## LiAl(CO3)2·10H2O (P-1, No. 2)
r2SCAN+rVV10 results
bulk modulus K: 27 GPa